Simulation summary

1. Ti4MoGa3 [No. 139]: DFT (r2SCAN) shortest Ti–Ga bond length 2.68 Å, shortest Ti–Mo bond length 2.71 Å
2. Ir2CrAl [No. 139]: DFT (r2SCAN) Fermi-level density of states g(EF) in the presence of SOC 0.41 per eV per atom, binding energy per atom relative to free atoms (SOC included) 5.57 eV per atom
3. B2 CaTe: r2SCAN + spin-orbit coupling spin-orbit-induced spin splitting in the valence band 0.00 meV, k-linear spin-splitting coefficient of the valence band 0.00 eV Å, conduction-electron spin splitting 0.00 meV, conduction-band spin-splitting constant α 0.00 eV Å
4. AgZnIn4 [No. 123]: DFT (r2SCAN) wavelength of the dip in R(λ) 400 nm, reflectivity at the dip 75 %
5. Li4Np3S8 [R-3m]: DFT (r2SCAN) atomic volume 23.2 Å^3/atom
6. Ba2CuGe3 [No. 69]: DFT (r2SCAN) total solar absorptance of an opaque surface 57 %, luminous transmittance T_lum for a 10 nm thin film 33 %, energy width ΔE of the hyperbolic window 0.00 eV, mean imaginary dielectric constant ε₂ due to interband transitions at wavelengths of 800 to 2500 nm 18
7. Sc6Pt5Sn [No. 10]: DFT (r2SCAN) CIE L* 70, CIELAB a* (+ red, − green) 7, b* 16, C* 17
8. Sc2CoGa [No. 225]: DFT (r2SCAN) number of electrons in occupied 3d states per Sc atom 1.9, Sc 3d-band center vs. EF (occupied states) -1.83 eV, number of electrons in occupied 3d states per Co atom 7.8, Co 3d-band center vs. EF (occupied states) -2.22 eV, number of electrons in occupied 4s states per Ga atom 1.3, Ga 4s-band center vs. EF (occupied states) -6.72 eV
9. La7Co2In3 [Cmmm]: DFT (r2SCAN) EFG tensor eigenvalue Vzz for Co -4.24 ×10²¹ V/m², electric field gradient asymmetry η at the cobalt nucleus 0.77, magnitude of CQ(Co) 43.1 MHz, highest NQR transition frequency for Co 8.66 MHz
10. RhTaO4 [No. 13]: DFT (r2SCAN) m*h (20° off [101]) 0.91 m_0, hole eff. mass (b direction) 2.0 m_0, m*h (13° off [10−1]) 8.6 m_0
11. Ce2PoO6 [No. 164]: DFT (r2SCAN) formation enthalpy -2.82 eV per atom
12. Sc7Hf [No. 225]: DFT (r2SCAN) Hf magnetic moment 0.20 μB
13. La10Si8N3 [P-62m]: DFT (r2SCAN) spectral reflectance R(λ) at 450 nm 42 %, spectral reflectance R(λ) at 550 nm 41 %, spectral reflectance R(λ) at 633 nm 45 %, spectral reflectance R(λ) at 650 nm 45 %
14. GdTbO2S [No. 156]: DFT (r2SCAN) density of states effective mass for electrons 1.3 m_0, conduction band effective density of states Nc at 300 K 3.9e+19 per cm³, energy of the next same-spin conduction band above the lowest conduction band 0.17 eV, hole effective mass mh* 1.2 m_0, DOS effective mass m*_DOS (holes) 2.9 m_0, effective valence band density of states (300 K) 1.2e+20 per cm³
15. BaTa2As2 [No. 139]: DFT (r2SCAN) 400–700 nm absorption cross section per volume of a sphere in water in the small-particle limit 12 μm²/μm³, 700–1350 nm absorption cross section per volume of a sphere in water in the small-particle limit 9.3 μm²/μm³
16. GaPuF6 [No. 225]: r2SCAN+U Pu magnetic moment 4.40 μB
17. VRhIr [No. 63]: DFT (r2SCAN) ε′(633 nm) 7.0, imaginary part of the dielectric constant at a wavelength of 633 nm 47
18. Ga3ZrCl7 [Cm]: r2SCAN + spin-orbit coupling spin-orbit-induced spin splitting in the valence band 0.00 meV, conduction-electron spin splitting 29 meV, conduction-band spin-splitting constant α 0.17 eV Å
19. C8H2O4F4·2H2O [No. 14]: r2SCAN + spin-orbit coupling spin-orbit-induced spin splitting in the valence band 0.00 meV, k-linear spin-splitting coefficient of the valence band 0.00 eV Å, conduction-electron spin splitting 0.00 meV, conduction-band spin-splitting constant α 0.00 eV Å
20. La6P5Te [No. 12]: r2SCAN+rVV10 CIE L* 63, CIELAB a* (+ red, − green) 2, b* 1, C* 2
21. BaZnSnF6 [No. 143]: r2SCAN shifted to the HSE06 gap long-wavelength refractive index 1.68, high-frequency dielectric constant 2.82, real refractive index (589 nm) 1.71, long-wavelength birefringence 0.049, birefringence value (Δn) at λ = 589 nm 0.056, Abbe number (νd) 38
22. Y6CoS4 [No. 63]: DFT (r2SCAN) magnetic moment per atom 0.10 μ_B/atom
23. Cu2FeTi3(PO4)6 [No. 1]: r2SCAN+U mass density 3.35 g/cm³
24. LaNiAlN [P4/nmm]: DFT (r2SCAN) EFG tensor eigenvalue Vzz for La 0.69 ×10²¹ V/m², electric field gradient asymmetry η at the lanthanum nucleus 0.00, magnitude of CQ(La) 3.44 MHz, highest NQR transition frequency for La 0.738 MHz, EFG tensor eigenvalue Vzz for Ni -0.35 ×10²¹ V/m², electric field gradient asymmetry η at the nickel nucleus 0.00